First-principles data

compound  space group  case  functional  remark  result
gaseous SiH2(NEt2)2  -  name: bis(diethylamino)silane (BDEAS)  binary-encounter-Bethe (BEB) theory on G0W0 levels//ωB97X-D3(BJ)  not checked against measurements  total EI cross section (70 eV) 32.8 Å²; total EI cross section (100 eV) 31.7 Å²; total EI cross section (200 eV) 24.9 Å²; total EI cross section (500 eV) 14.4 Å²; total EI cross section (1000 eV) 8.70 Å²
amorphous In-Ga-Zn oxide (In:Ga:Zn = 1:2:1)  -  O atom (of those within 4 Å) whose 1s level changes most at an O vacancy (charge +2)  r²SCAN with half a core hole  such values missed their lab check; a learned potential made the glass; some sites aren't minima in HSE06; some sites include a lasting rearrangement of the glass  mean O K-edge NEXAFS onset of the 3 sites having 3 Ga as bonded neighbours (threshold of 0.25 Mb, spectra broadened by 1 eV and calibrated to the experimental peak of ZnO) 532.48 eV; O K-edge absorption onset averaged over the 3 sites bonded to 2 In and 1 Ga (0.25 Mb threshold, 1 eV broadening, calibrated to the measured ZnO peak) 531.58 eV; O K-edge absorption onset averaged over the 3 sites bonded to 1 In and 2 Ga (0.25 Mb threshold, 1 eV broadening, calibrated to the measured ZnO peak) 532.13 eV; ⟨E_onset⟩ of the O K edge (mean of 4 sites coordinated to 1 In + 2 Ga + 1 Zn, σ_abs = 0.25 Mb, broadening 1 eV, aligned to exp. ZnO peak) 532.11 eV; mean O K-edge centroid energy for 34 sites (528–548 eV window, 1 eV broadening, calibrated against the experimental ZnO peak) 538.82 eV; lowest of 34 site-resolved oxygen K-edge absorption centroids (taken from 528 to 548 eV, spectra broadened by 1 eV and calibrated to the experimental ZnO peak) 538.24 eV
gaseous As(NH2)2  -  name: diamidoarsenic  binary-encounter-Bethe (BEB) theory on G0W0 levels//ωB97X-D3(BJ)  not checked against measurements  total EI cross section (50 eV) 9.71 Å²; total EI cross section (70 eV) 10.0 Å²; total EI cross section (100 eV) 9.57 Å²; total EI cross section (200 eV) 7.42 Å²; total EI cross section (500 eV) 4.27 Å²; total EI cross section (1000 eV) 2.57 Å²
4H-SiC  P63mc  Be on Si's site next to vanadium (V, which isn't a vacancy) on Si's site, 4H polytype, charge -1, on the Si site with 4 C at 1.88 to 1.89 Å and the Si site with 4 C at 1.89 to 1.90 Å, atom: C with 1 V at 1.83 Å, 2 Si at 1.85 to 1.86 Å and 1 Be at 2.05 Å, 1.8 Å from the defect  HSE06 ΔSCF on r²SCAN geometries  such values missed their lab check  carbon 1s core-electron binding energy minus its value at the same site in the defect-free lattice -0.87 eV; C 1s XPS chemical shift vs. the mean of all carbon sites in the defect-free crystal -0.89 eV